Computed values

HSE gives the Sb_Zn defect in sphalerite ZnTe (in the q = +1 charge state) (remark: from a small supercell, whose images affect the defect strongly) an onsite force constant Φ_ii of the antimony atom along any direction of 6.8 eV/Å².